{"compound": "RhSn₂", "space_group": "I4/mcm", "system": "+2% biaxial strain in (001), no Poisson relaxation", "method": "HISS", "electronic density of states near the Fermi level (within about 0.2 eV) [states/eV per atom]": 0.279, "strain-induced change in total energy [meV atom⁻¹]": 15.01, "average in-plane stress (σ_xx + σ_yy)/2 (tensile > 0) [GPa]": 5.910}
{"compound": "Ru₂CuAl", "space_group": "Fm3̄m", "method": "HISS", "electronic density of states near the Fermi level (within about 0.2 eV) [states/eV per atom]": 0.974, "avg. Fermi velocity v_F [10⁵ m/s]": 4.065}
{"compound": "NbPt2Se3Te3", "space_group": "P3m1", "method": "r²SCAN+D3(BJ)", "electronic density of states near the Fermi level (within about 0.2 eV) [states/eV per atom]": 0.367}
{"compound": "Ti₂Co", "space_group": "I4/mmm", "system": "at 2 GPa", "method": "DFT (LDA)", "electronic density of states near the Fermi level (within about 0.2 eV) [states/eV per atom]": 1.010, "avg. Fermi velocity v_F [10⁵ m/s]": 2.511, "largest on-site spin moment [μ_B]": 0.000}
{"compound": "TaSn", "space_group": "P2₁3", "method": "DFT (PBEsol)", "electronic density of states near the Fermi level (within about 0.2 eV) [states/eV per atom]": 0.371, "G_VRH [GPa]": 50.09, "VRH-averaged elastic modulus E [GPa]": 135.9, "second-order elastic constant C11 [GPa]": 247.2, "second-order elastic constant C12 [GPa]": 114.0, "second-order elastic constant C44 [GPa]": 41.34}
{"compound": "Ta3Mo2", "space_group": "R-3m", "method": "DFT (PBEsol)", "electronic density of states near the Fermi level (within about 0.2 eV) [states/eV per atom]": 0.708, "G_VRH [GPa]": 88.97, "VRH-averaged elastic modulus E [GPa]": 237.3, "second-order elastic constant C11 [GPa]": 345.5, "second-order elastic constant C12 [GPa]": 187.9, "second-order elastic constant C13 [GPa]": 188.5}
{"compound": "hcp ruthenium metal", "space_group": "P6₃/mmc", "method": "TPSS", "electronic density of states near the Fermi level (within about 0.2 eV) [states/eV per atom]": 0.817, "avg. Fermi velocity v_F [10⁵ m/s]": 6.431}
{"compound": "LaPdZn₂Al", "space_group": "Imm2", "method": "DFT (r2SCAN)", "electronic density of states near the Fermi level (within about 0.2 eV) [states/eV per atom]": 0.648, "G_VRH [GPa]": 21.69, "VRH-averaged elastic modulus E [GPa]": 59.99, "ν_VRH": 0.383, "speed of sound (longitudinal, polycrystalline) [km/s]": 4.100, "transverse sound velocity v_t of the polycrystalline aggregate [km/s]": 1.787}
{"compound": "MoAs₂ (molybdenum diarsenide)", "space_group": "C2/m", "system": "biaxially strained by +1.6% in the (001) plane", "method": "DFT (r2SCAN)", "electronic density of states near the Fermi level (within about 0.2 eV) [states/eV per atom]": 0.379, "strain-induced change in total energy [meV atom⁻¹]": 7.416, "average in-plane stress (σ_xx + σ_yy)/2 (tensile > 0) [GPa]": 4.202}
{"compound": "Ti2WAl3", "space_group": "R-3m", "method": "DFT (r2SCAN)", "electronic density of states near the Fermi level (within about 0.2 eV) [states/eV per atom]": 0.657, "directionally averaged bare plasma frequency [eV]": 3.660, "ω_p (basal plane) [eV]": 3.028, "intraband plasma frequency ω_p (E ∥ c) [eV]": 4.676, "ρ × λ (directional average) [10⁻¹⁶ Ω m²]": 13.43, "bulk resistivity × MFP, basal plane [10⁻¹⁶ Ω m²]": 17.86}
{"compound": "AgY₄Ga₃", "space_group": "P4/mmm", "method": "DFT (PBEsol)", "electronic density of states near the Fermi level (within about 0.2 eV) [states/eV per atom]": 0.581, "G_VRH [GPa]": 37.23, "VRH-averaged elastic modulus E [GPa]": 95.60, "second-order elastic constant C11 [GPa]": 130.2, "second-order elastic constant C12 [GPa]": 29.27, "second-order elastic constant C13 [GPa]": 60.13}
{"compound": "WCo", "space_group": "Pmma", "system": "biaxially strained by +0.75% in the (001) plane", "method": "DFT (PBEsol)", "electronic density of states near the Fermi level (within about 0.2 eV) [states/eV per atom]": 0.875, "avg. Fermi velocity v_F [10⁵ m/s]": 3.694, "strain-induced change in total energy [meV atom⁻¹]": 2.477, "average in-plane stress (σ_xx + σ_yy)/2 (tensile > 0) [GPa]": 4.152}
{"compound": "LaNiN", "space_group": "P4₂/mmc", "method": "optB88-vdW", "electronic density of states near the Fermi level (within about 0.2 eV) [states/eV per atom]": 0.481}
{"compound": "WMoPt2", "space_group": "Pmmm", "method": "DFT (PBEsol)", "electronic density of states near the Fermi level (within about 0.2 eV) [states/eV per atom]": 0.778, "avg. Fermi velocity v_F [10⁵ m/s]": 3.754, "G_VRH [GPa]": 161.8, "VRH-averaged elastic modulus E [GPa]": 414.7, "ν_VRH": 0.281, "speed of sound (longitudinal, polycrystalline) [km/s]": 5.354}
{"compound": "CrGe (chromium monogermanide)", "space_group": "P2₁3", "system": "+1.5% biaxial strain in (001), no Poisson relaxation", "method": "DFT (r2SCAN)", "electronic density of states near the Fermi level (within about 0.2 eV) [states/eV per atom]": 0.478, "spin polarisation near the Fermi level [%]": -62.68, "largest on-site spin moment [μ_B]": 2.101, "strain-induced change in total energy [meV atom⁻¹]": 5.943, "average in-plane stress (σ_xx + σ_yy)/2 (tensile > 0) [GPa]": 4.644}
{"compound": "Pt₆GaSb", "space_group": "Fm3̄m", "method": "rev-vdW-DF2", "electronic density of states near the Fermi level (within about 0.2 eV) [states/eV per atom]": 0.435}